{"formula": "(100) Sr2ZnPAs surface", "sg": "Cmc2_1", "case": "6.3 Å film", "xc": "optB88-vdW", "EA [eV]": 3.6}
{"formula": "(11-20) MgCd2S2Te surface", "sg": "P3m1", "case": "6.4 Å film", "xc": "r2SCAN", "EA [eV]": 3.6}
{"formula": "Bi2Sb2S3Te3", "sg": "Pm", "case": "two-dimensional (2D) nanosheet, 1 layer", "xc": "rVV10", "EA [eV]": 4.9}
{"formula": "calcium indium nitride Ca3InN3", "sg": "P6_3/m", "case": "(0001) face, 10.0 Å film", "xc": "PBEsol", "EA [eV]": 3.2}
{"formula": "lithium thallium titanium chloride LiTl2TiCl6", "sg": "P-3m1", "case": "(10-10) face, 11.9 Å film", "xc": "MS-PBEl", "EA [eV]": 3.6}
{"formula": "tungsten aluminum nitride WAlN2", "sg": "P3m1", "case": "(11-20) face, 4.5 Å film", "xc": "PBEsol", "EA [eV]": 3.6}
{"formula": "(100) Ba2HgSbBi surface", "sg": "Cmc2_1", "case": "9.8 Å film", "xc": "WC", "EA [eV]": 3.0}
{"formula": "(001) SiSn surface", "sg": "Fmmm", "case": "16.4 Å film, hydrogen-capped", "xc": "HSE12s", "remark": "doubtful: this k-mesh is coarse for a metal", "EA [eV]": 4.0}
{"formula": "(001) L-Mg2NF surface", "case": "5.0 Å film", "xc": "PBEsol", "EA [eV]": 2.5}
{"formula": "magnesium cadmium zinc selenide Mg2CdZn2Se5", "sg": "I-4m2", "case": "(100) face, 6.2 Å film", "xc": "r2SCAN+D4", "EA [eV]": 3.5}
{"formula": "beta-CuI", "sg": "P-3m1", "case": "two-dimensional (2D) nanosheet, 1 layer", "xc": "r2SCAN+D3(BJ)", "EA [eV]": 2.3, "lab value": "CuI (F-43m): electron affinity 3 eV"}
{"formula": "ZnHfN2", "sg": "R-3m", "case": "(11-20) surface, 9.9 Å film", "xc": "vdW-DF3-opt1", "EA [eV]": 3.0}
{"formula": "(010) Sr6GeN2 surface", "sg": "C2/m", "case": "7.9 Å film", "xc": "r2SCAN", "remark": "doubtful: the k-points may have missed a band edge, or a crossing of bands", "EA [eV]": 2.5}
{"formula": "barium manganese platinum oxide BaMnPtO6", "sg": "P312", "case": "(11-20) face, 5.1 Å film", "xc": "HSE06", "remark": "doubtful: the cells may be in different spin or electronic states, so their differences needn't come from the stated change", "EA [eV]": 5.3}
{"formula": "cesium gold bromide Cs5AuBr4", "sg": "I4/mmm", "case": "(001) face, 18.0 Å film", "xc": "HSE06", "EA [eV]": 1.6}
{"formula": "Pb3CdSSe3", "case": "neutral Pb-on-Cd antisite in a sheet, 32-atom cell", "xc": "LDA", "remark": "doubtful", "EA [eV]": 3.8}
{"formula": "Tl2ZnF4", "sg": "I4/mmm", "case": "(100) surface, 10.3 Å film", "xc": "HISS", "EA [eV]": 2.6}
{"formula": "calcium hafnium oxide Ca2Hf3O8", "sg": "C2/m", "case": "(100) face, 15.7 Å film", "xc": "HSE06", "EA [eV]": 0.6}
{"formula": "lead telluride PbTe2", "sg": "Pnnm", "case": "(001) face, 4.7 Å film", "xc": "SCAN", "EA [eV]": 3.7}
{"formula": "(100) Sr2CuGe2O7 surface", "sg": "P-42_1m", "case": "4.1 Å film", "xc": "PBEsol", "EA [eV]": 4.1}
{"formula": "Pb2O3", "case": "(001) film, about 9 Å thick", "xc": "HSE06", "EA [eV]": 4.1}
{"formula": "Cu2HfS3", "sg": "P21/m", "case": "(100) surface, 6.0 Å film", "xc": "r2SCAN", "EA [eV]": 4.1}
{"formula": "calcium aluminum tantalum oxide Ca2AlTaO6", "sg": "P2_1/c", "case": "(010) face, 8.1 Å film", "xc": "PBEsol", "EA [eV]": 2.7}
{"formula": "magnesium zinc oxide MgZn2O3", "sg": "P-3m1", "case": "(10-10) face, 7.8 Å film", "xc": "HSE12s", "EA [eV]": 4.3}
{"formula": "(001) perovskite CaCrO3 surface", "case": "10.5 Å film", "xc": "HSE06", "remark": "not the ground state; doubtful", "EA [eV]": 6.1}
{"formula": "(010) Sr5N2S2 surface", "sg": "C2/m", "case": "4.9 Å film", "xc": "HISS", "EA [eV]": 1.9}
{"formula": "Cu2O3", "sg": "Fdd2", "case": "(010) surface, 8.9 Å film", "xc": "HLE16", "EA [eV]": 8.4}
{"formula": "Ga3PAs2", "sg": "C2221", "case": "(110) surface, 10.6 Å film", "xc": "r2SCAN", "EA [eV]": 4.0}
{"formula": "Pt3TeS2Se3", "case": "two-dimensional (2D) nanosheet", "xc": "MGGAC", "remark": "doubtful", "EA [eV]": 4.4}
{"formula": "cadmium zinc oxide CdZnO2", "sg": "Pna2_1", "case": "(100) face, 11.8 Å film", "xc": "optPBE-vdW", "EA [eV]": 5.2}
{"formula": "W2Mo3S9Se", "case": "two-dimensional (2D) nanosheet", "xc": "optPBE-vdW", "remark": "doubtful", "EA [eV]": 4.2}
{"formula": "lead sulfide PbS2", "sg": "Pa-3", "case": "(110) face, 9.7 Å film", "xc": "HSE06", "EA [eV]": 3.0}